DFT results

Crystal, Symmetry, System, Functional, Result
CsRbRe2N4F4, C2, -, PET-MAD-S 1.6 (machine-learned potential), highest phonon frequency at q = 0 for the cell used in the calculation 1067 1/cm
half-Heusler LaPtBi, -, -, SevenNet-0+D3(BJ) (machine-learned potential), highest phonon frequency at q = 0 for the cell used in the calculation 140.9 1/cm
rock-salt SnS, Fm-3m, -, LDA, highest phonon frequency at q = 0 for the cell used in the calculation 115.5 1/cm
wulfenite (PbMoO4), I41/a, -, PBE, highest phonon frequency at q = 0 for the cell used in the calculation 856.2 1/cm
In6SbAs4P, Cm, -, r2SCAN, highest phonon frequency at q = 0 for the cell used in the calculation 303.8 1/cm; enthalpy of mixing ΔH_mix from the Cmc21 end members In3As2P and In3SbAs2 7.862 meV atom⁻¹
rock-salt ZnO, Fm-3m, -, rigid-ion Morse (force field), highest phonon frequency at q = 0 for the cell used in the calculation 678.0 1/cm
NaTaO3, R-3, -, PBEsol, highest phonon frequency at q = 0 for the cell used in the calculation 780.5 1/cm
LaI3, R-3, -, PBE+D3(BJ), highest phonon frequency at q = 0 for the cell used in the calculation 150.7 1/cm
In4As3Sb, I-42m, -, MACE-MPA-0 (machine-learned potential), highest phonon frequency at q = 0 for the cell used in the calculation 207.7 1/cm
ZnCdTe2, P-4m2, -, PET-MAD-S 1.6 (machine-learned potential), highest phonon frequency at q = 0 for the cell used in the calculation 172.3 1/cm; enthalpy of mixing ΔH_mix from the F-43m end members CdTe and ZnTe 10.09 meV atom⁻¹
B1 ZnSe, -, -, PET-OMat-S (machine-learned potential), highest phonon frequency at q = 0 for the cell used in the calculation 164.3 1/cm
InBN2, P3m1, -, PBEsol, highest phonon frequency at q = 0 for the cell used in the calculation 1136 1/cm
LaScTa2O8, C222, -, SevenNet-l3i5 (machine-learned potential), highest phonon frequency at q = 0 for the cell used in the calculation 886.8 1/cm
Rb2MgZnH6, Fm-3m, -, PET-MAD-S 1.6 (machine-learned potential), highest phonon frequency at q = 0 for the cell used in the calculation 1213 1/cm; enthalpy of mixing ΔH_mix from the Pm-3m end members RbMgH3 and RbZnH3 10.05 meV atom⁻¹
ScGaAs2, P3m1, -, PET-MAD-S 1.6 (machine-learned potential), highest phonon frequency at q = 0 for the cell used in the calculation 283.0 1/cm
In3Ga2Al3P7N, Cm, -, PET-OMat-S (machine-learned potential), highest phonon frequency at q = 0 for the cell used in the calculation 491.7 1/cm; enthalpy of mixing ΔH_mix from the Cm end members In3Ga2Al3P8 and In3Ga2Al3N8 81.69 meV atom⁻¹
Na2LiN3O6, Imm2, -, MACE-MPA-0 (machine-learned potential), highest phonon frequency at q = 0 for the cell used in the calculation 1320 1/cm; enthalpy of mixing ΔH_mix from the Imm2 end members NaNO2 and LiNO2 10.35 meV atom⁻¹
Sn3PbSe4, Pm-3m, -, PBEsol, highest phonon frequency at q = 0 for the cell used in the calculation 110.5 1/cm; enthalpy of mixing ΔH_mix from the Fm-3m end members PbSe and SnSe 5.523 meV atom⁻¹
CsH2AsO4, P21/m, -, MACE-MPA-0+D3(BJ) (machine-learned potential), highest phonon frequency at q = 0 for the cell used in the calculation 2855 1/cm
Zr3Te2S, R32, -, LDA, highest phonon frequency at q = 0 for the cell used in the calculation 262.7 1/cm
In2AsP, P-4m2, -, r2SCAN, highest phonon frequency at q = 0 for the cell used in the calculation 308.6 1/cm; enthalpy of mixing ΔH_mix from the F-43m end members InAs and InP 5.529 meV atom⁻¹
AlB3N4, -, 2D form, PET-OMat-S (machine-learned potential), highest phonon frequency at q = 0 for the cell used in the calculation 1262 1/cm
ZrPtGe2, Pmn21, -, MACE-MPA-0 (machine-learned potential), highest phonon frequency at q = 0 for the cell used in the calculation 209.5 1/cm
Hf2Zr2TaNbN6, Amm2, -, MACE-MPA-0 (machine-learned potential), highest phonon frequency at q = 0 for the cell used in the calculation 545.0 1/cm; enthalpy of mixing ΔH_mix from the I4mm end members HfZrNbN3 and HfZrTaN3 0.292 meV atom⁻¹
BaPbTi2O6, Imm2, -, SevenNet-l3i5 (machine-learned potential), highest phonon frequency at q = 0 for the cell used in the calculation 757.1 1/cm
MoNiAl4, I4/mmm, -, EAM (force field), highest phonon frequency at q = 0 for the cell used in the calculation 301.2 1/cm
hexagonal antiperovskite Ba3NBi, -, -, r2SCAN, highest phonon frequency at q = 0 for the cell used in the calculation 441.4 1/cm
Ba3SrO4, Pm-3m, -, MACE-MPA-0 (machine-learned potential), highest phonon frequency at q = 0 for the cell used in the calculation 221.4 1/cm
CsRbAgInBr6, F-43m, -, PBEsol, highest phonon frequency at q = 0 for the cell used in the calculation 173.4 1/cm
Cu2ICl, P-4m2, -, PBEsol, highest phonon frequency at q = 0 for the cell used in the calculation 212.4 1/cm
Ge2BiSb3Te5Se3, Cm, -, PET-OMat-S (machine-learned potential), highest phonon frequency at q = 0 for the cell used in the calculation 205.7 1/cm
wurtzite BP, -, -, MACE-MPA-0 (machine-learned potential), highest phonon frequency at q = 0 for the cell used in the calculation 509.4 1/cm